Computed values

Formula; Method; Energy of the broken-symmetry quartet relative to the sextet [kJ/mol]
gaseous WCl; ωB97M-V//PBE0-D3(BJ); 55.9